{"compound": "KAgO", "space_group": "I4/mmm", "system": "point defect C_O", "method": "r²SCAN with HSE06 band edges", "zero-phonon line energy E_ZPL for capture of a hole by the defect with charge 0 [eV]": 1.66, "lattice reorganization energy λ (h⁺ capture, initial q = 0) [eV]": 0.36, "⟨ħω⟩ (h⁺ capture, initial q = 0) [meV]": 80, "ΔE_b (classical, nonradiative hole capture, q = 0) [eV]": 1.17, "PL band maximum ħω_max for radiative capture of a VBM hole in charge state 0 [eV]": 1.30, "emission linewidth at 300 K for hole capture by the 0 charge state [eV]": 0.42}
{"compound": "Li4Ca(BO3)2", "space_group": "Pnnm", "system": "point defect Na_Ca", "method": "r²SCAN with HSE06 band edges", "remark": "further charges may be stable", "zero-phonon line for electron capture in charge state 0 [eV]": 4.91, "reorganization energy for electron capture by the q = 0 defect [eV]": 1.50, "mean energy of the phonons coupled to electron capture by a center of charge 0 [meV]": 91, "lower-bound Huang-Rhys factor for capture of an electron by the defect with charge 0": 16.5, "classical barrier for nonradiative electron capture in the 0 charge state [eV]": 1.94, "E_em (radiative e⁻ capture, initial charge 0) [eV]": 3.41}
{"compound": "TiSn2O4", "space_group": "P42/mbc", "system": "interstitial Sn", "method": "r²SCAN with HSE06 band edges", "remark": "further charges may be stable", "zero-phonon line for electron capture in charge state +4 [eV]": 1.06, "reorganization energy for electron capture by the q = +4 defect [eV]": 0.50, "mean energy of the phonons coupled to electron capture by a center of charge +4 [meV]": 46, "lower-bound Huang-Rhys factor for capture of an electron by the defect with charge +4": 10.8, "classical barrier for nonradiative electron capture in the +4 charge state [eV]": 0.16, "E_em (radiative e⁻ capture, initial charge +4) [eV]": 0.56}
{"compound": "Ba3P6O6N8", "space_group": "P-3", "system": "point defect F_O", "method": "r²SCAN with HSE06 band edges", "remark": "further charges may be stable", "zero-phonon line energy E_ZPL for capture of a hole by the defect with charge 0 [eV]": 3.20, "lattice reorganization energy λ (h⁺ capture, initial q = 0) [eV]": 2.60, "⟨ħω⟩ (h⁺ capture, initial q = 0) [meV]": 47, "Huang–Rhys factor (lower bound) for hole capture in the 0 charge state": 55.2, "ΔE_b (classical, nonradiative hole capture, q = 0) [eV]": 0.04}
{"compound": "Na14Cd2O9", "space_group": "P-3", "system": "point defect Na_Cd", "method": "r²SCAN with HSE06 band edges", "remark": "further charges may be stable", "zero-phonon line for electron capture in charge state 0 [eV]": 1.34, "reorganization energy for electron capture by the q = 0 defect [eV]": 0.73, "mean energy of the phonons coupled to electron capture by a center of charge 0 [meV]": 40, "lower-bound Huang-Rhys factor for capture of an electron by the defect with charge 0": 18.5, "classical barrier for nonradiative electron capture in the 0 charge state [eV]": 0.13, "E_em (radiative e⁻ capture, initial charge 0) [eV]": 0.61}
{"compound": "Ta3N5 (tantalum(V) nitride)", "space_group": "Cmcm", "system": "point defect La_Ta, frac. coords [0, 0.13, 0.56], Wyckoff symbol 8f", "method": "r²SCAN with HSE06 band edges", "zero-phonon line energy E_ZPL for capture of a hole by the defect with charge +3 [eV]": 1.16, "lattice reorganization energy λ (h⁺ capture, initial q = +3) [eV]": 0.96, "⟨ħω⟩ (h⁺ capture, initial q = +3) [meV]": 85, "ΔE_b (classical, nonradiative hole capture, q = +3) [eV]": 0.01}
{"compound": "tetradymite-type Bi2TeSe2", "system": "point defect Te_i", "method": "r²SCAN+rVV10 with HSE06 band edges", "remark": "further charges may be stable", "zero-phonon line energy E_ZPL for capture of a hole by the defect with charge +3 [eV]": 0.75, "lattice reorganization energy λ (h⁺ capture, initial q = +3) [eV]": 0.46, "⟨ħω⟩ (h⁺ capture, initial q = +3) [meV]": 10, "Huang–Rhys factor (lower bound) for hole capture in the +3 charge state": 47.4, "ΔE_b (classical, nonradiative hole capture, q = +3) [eV]": 0.05}
{"compound": "Ba2GeS4", "space_group": "Pnma", "system": "Al on Ge's site", "method": "r²SCAN+rVV10 with HSE06 band edges", "remark": "The perfect crystal gains by a distortion that a defect or a carrier set off in another calculation, so it is probably unstable at 0 K, and these numbers are for the undistorted form", "zero-phonon line for electron capture in charge state 0 [eV]": 2.44, "reorganization energy for electron capture by the q = 0 defect [eV]": 0.70, "mean energy of the phonons coupled to electron capture by a center of charge 0 [meV]": 29, "lower-bound Huang-Rhys factor for capture of an electron by the defect with charge 0": 23.7, "classical barrier for nonradiative electron capture in the 0 charge state [eV]": 1.08, "E_em (radiative e⁻ capture, initial charge 0) [eV]": 1.74}